Computed values

PbZn3Se2Te2 (Cm) | PBEsol | computed energy gap: 0.77 eV
trigonal InGa4AlN6 (P3m1) | mBJ | computed minimum direct band gap: 1.881 eV